| Compound | Space group | Case | Theory | Remark | Surface energy [J/m2] |
|---|---|---|---|---|---|
| CoCuInBi | Pmc21 | (010) surface, 16.4 Å film | PET-OMat-S (machine-learned potential) | - | 0.45 |
| Au2Al | I41/amd | (001) surface, 17.1 Å film | r²SCAN | doubtful | 0.61 |
| zinc-blende BePo (1 1 0) surface | - | 6.2 Å thin film | LAK | doubtful: it includes the strain energy of another functional's geometry | 0.36 |
| HfNb2Ga2 | P4/mbm | (100) surface, 14.0 Å film | PET-OMAD-S (machine-learned potential) | - | 2.42 |
| InAlAsSb (1 0 0) surface | Pmmn | 12.5 Å thin film | LDA | doubtful: it includes the strain energy of another functional's geometry | 0.55 |
| La2RhSe | R-3m | (11-20) surface, 4.1 Å film | r²SCAN | - | 0.84 |
| MgWRh2 (1 1 0) surface | P4/mmm | 10.1 Å thin film | r²SCAN | - | 2.10 |
| IrGe2 (1 1 0) surface | Fm-3m | 16.7 Å thin film | WC | doubtful: it includes the strain energy of another functional's geometry | 1.19 |
| BaCaZnAs2 (0 1 0) surface | Cmc2_1 | 8.5 Å thin film | r²SCAN | - | 0.71 |
| TiW4 | I4/m | (100) surface, 10.6 Å film | HSE06 | doubtful: it includes the strain energy of another functional's geometry | 3.71 |
| Rh8Ni (0 0 1) surface | I4/mmm | 5.6 Å thin film | HSE06 | doubtful: it includes the strain energy of another functional's geometry | 2.48 |
| TaNb2 (0 1 0) surface | Cmmm | 6.9 Å thin film | r²SCAN | - | 2.44 |
| V4Mo3 (0001) surface | R-3m | 6.2 Å thin film | PET-OMAD-S (machine-learned potential) | - | 3.12 |
| Ba2As | I4/mmm | (100) surface, 7.4 Å film | r²SCAN | - | 0.44 |
| NbPtAu (0 0 1) surface | Cmcm | 11.6 Å thin film | r²SCAN | - | 1.96 |
| Nb2TiVO8 (0 1 0) surface | Cmmm | 10.0 Å thin film | PBEsol | doubtful: the cells may differ in a second way, such as a distortion that only some of them made, so their differences needn't come from the stated change | 0.52 |
| PtSe | P42/m | (101) surface, 9.6 Å film | LDA | doubtful: it includes the strain energy of another functional's geometry | 1.06 |
| LaPdGeN (1 0 0) surface | P4/nmm | 7.9 Å thin film | HSE06 | doubtful: it includes the strain energy of another functional's geometry | 1.00 |
| Sr6Pt2Au (11-20) surface | P-31m | 11.1 Å thin film | PET-MAD-S 1.6 (machine-learned potential) | - | 0.66 |
| kotulskite (PdTe) | P63/mmc | (10-10) surface, 3.6 Å film | HSE06 | doubtful: it includes the strain energy of another functional's geometry | 0.26 |
| Rb2Te5 (0 0 1) surface | C2/m | 10.2 Å thin film | PBEsol | - | 0.18 |
| Pb2SeTe (0 0 1) surface | P4/nmm | 12.6 Å thin film | r²SCAN | - | 0.18 |
| ZnMoO4 (1 1 0) surface | P2/c | 3.6 Å thin film | PET-OMAD-S (machine-learned potential) | - | 0.61 |
| Ni3Cu (1 1 0) surface | P4/mmm | 7.0 Å thin film | PET-OMat-S (machine-learned potential) | - | 2.25 |
| SrAu2Ag2 (1 0 0) surface | I4/mmm | 8.3 Å thin film | PBEsol | - | 0.93 |
| KUF6 (11-20) surface | R-3 | 11.5 Å thin film | PBEsol+SOC | - | 0.05 |
| ZnAl3 | P4/mmm | (110) surface, 6.0 Å film | r²SCAN | - | 1.08 |
| YHfCu4 (1 1 0) surface | P4/mmm | 9.4 Å thin film | PET-OMAD-S (machine-learned potential) | - | 1.25 |
| ZnInNO (0 1 0) surface | Pmc2_1 | 5.8 Å thin film | r2SCAN+D4 | doubtful: the cells may differ in a second way, such as a distortion that only some of them made, so their differences needn't come from the stated change | 0.76 |
| PaCl4 | I41/amd | (001) surface, 7.5 Å film | PET-OMat-S (machine-learned potential) | - | 0.04 |
| Ta3MoSi2 (1 1 0) surface | Fmm2 | 8.7 Å thin film | rev-vdW-DF2 | doubtful: it includes the strain energy of another functional's geometry | 2.67 |
| CdZn4SeTe4 (11-20) surface | R3m | 8.6 Å thin film | Stillinger-Weber (force field) | - | 0.67 |